Simulation summary

At the r²SCAN level, NiSbAs (P2₁3) shows a lowest plasma frequency ω_p along any direction of 2.32 eV, a maximum directional plasma frequency ω_p,max of 2.32 eV, an ω_p (E ∥ a) of 2.32 eV, an ω_p,b of 2.32 eV, a plasma frequency along the c axis of 2.32 eV and a v_F (rms) of 3.65 10⁵ m/s. At the r²SCAN level, Ti₃Au₂N₂ (P3̄m1) shows a lowest plasma frequency ω_p along any direction of 2.64 eV, a maximum directional plasma frequency ω_p,max of 2.73 eV, an ω_p (E ∥ a) of 2.73 eV, an ω_p,b of 2.73 eV, a plasma frequency along the c axis of 2.64 eV and a v_F (rms) of 2.73 10⁵ m/s. At the r²SCAN level, Ta₅Nb₃C₄ (P3m1) shows a lowest plasma frequency ω_p along any direction of 3.26 eV, a maximum directional plasma frequency ω_p,max of 3.68 eV, an ω_p (E ∥ a) of 3.26 eV, an ω_p,b of 3.26 eV, a plasma frequency along the c axis of 3.68 eV and a v_F (rms) of 5.27 10⁵ m/s. According to r²SCAN, TmHfN₂ (R3̄m) has a lowest plasma frequency ω_p along any direction of 6.42 eV, a maximum directional plasma frequency ω_p,max of 6.78 eV, an ω_p (E ∥ a) of 6.42 eV, an ω_p,b of 6.42 eV, a plasma frequency along the c axis of 6.78 eV and a v_F (rms) of 9.88 10⁵ m/s.